Computed values

According to HSEsol, HgZnSn2Bi4 in I-4 has a volume of 35 Å³ per atom.
At the HSEsol level, ScTiZr6Cu4 in I4mm (under biaxial strain of +2.4% in the (001) plane) shows a calculated band gap of 0.0 eV.
At the HSE level, ordered Cs0.75Rb0.25AsH in P1 shows a calculated smallest direct gap of 1.453 eV.
At the HSE level, W3SnSe4Te4 in Pmm2 shows a calculated band gap of 0.0 eV.
According to HSE12, Sr2CaSnTe2Se2 in P2/m has a calculated band gap of 2.5 eV.
According to r²SCAN, ordered Al2As0.5Sb0.5Bi in P2/m (pressurized to 0.5 GPa) (remark: without LO-TO splitting) has a highest zone-center phonon frequency of 276 cm⁻¹.
According to GGA-PBEsol, Cu3ZnGa2 in P4/mmm has a resistivity times mean free path, ρλ (along c) of 12.32 10⁻¹⁶ Ω m².
At the HSE level, ordered Cd0.5Hg0.25Mg0.25Te in Pmm2 shows a calculated smallest direct gap of 1.397 eV.